crystal & symmetry & system & theory & result \\
\hline
Ir2Mg3 & P-3m1 & - & DFT (PBEsol) & density of electronic states g(E) within roughly 0.2 eV on either side of the Fermi level 0.890 states/eV per atom \\
ScZrRh2 & Fm-3m & - & hybrid DFT (HSE06) & density of electronic states g(E) within roughly 0.2 eV on either side of the Fermi level 0.672 states/eV per atom; mean Fermi speed 5.054 10⁵ m/s; elastic constant C11 138.8 GPa; elastic constant C12 180.4 GPa; elastic constant C44 55.20 GPa \\
L10 AuCu & - & +2% uniaxial strain along [100], other dimensions held & hybrid DFT (HSE06) & density of electronic states g(E) within roughly 0.2 eV on either side of the Fermi level 0.208 states/eV per atom; mean Fermi speed 12.48 10⁵ m/s; uniaxial stress (tension positive) 4.296 GPa \\
TiTaN & P4/nmm & - & DFT (LDA) & density of electronic states g(E) within roughly 0.2 eV on either side of the Fermi level 0.479 states/eV per atom \\
Ti2TaGe6 & C222 & - & LDA (VWN) & density of electronic states g(E) within roughly 0.2 eV on either side of the Fermi level 0.349 states/eV per atom \\
TiTaInC & P-6m2 & on the lattice of TiVInC & DFT (r2SCAN) & density of electronic states g(E) within roughly 0.2 eV on either side of the Fermi level 0.307 states/eV per atom \\
TaPb2CGe2 & I-4m2 & - & DFT (LDA) & density of electronic states g(E) within roughly 0.2 eV on either side of the Fermi level 0.509 states/eV per atom \\
CoCrN2 & P63mc & - & MS-PBEl & density of electronic states g(E) within roughly 0.2 eV on either side of the Fermi level 0.517 states/eV per atom \\
Ta2CrFe & Fm-3m & +2% biaxial strain in the (001) plane & r²SCAN+rVV10 & density of electronic states g(E) within roughly 0.2 eV on either side of the Fermi level 0.306 states/eV per atom; mean Fermi speed 3.840 10⁵ m/s; strain-induced change in total energy 18.64 meV/atom; mean in-plane stress σ_∥ (positive = tensile) 10.19 GPa \\
L12 TiAl3 & Pm-3m & - & HSE12s & density of electronic states g(E) within roughly 0.2 eV on either side of the Fermi level 0.494 states/eV per atom; mean Fermi speed 5.860 10⁵ m/s \\
RuPtGeSi & Pmc21 & - & DFT (LDA) & density of electronic states g(E) within roughly 0.2 eV on either side of the Fermi level 0.122 states/eV per atom \\
TiTaVRh & F-43m & - & DFT (LDA) & density of electronic states g(E) within roughly 0.2 eV on either side of the Fermi level 0.921 states/eV per atom; mean Fermi speed 2.896 10⁵ m/s \\